Simulation summary

Cr2ZnGa (I4/mmm); r2SCAN meta-GGA (remark: doubtful); density of states within about 0.4 eV of the Fermi level 0.484 states/eV per atom; largest spin moment on one atom 2.772 μB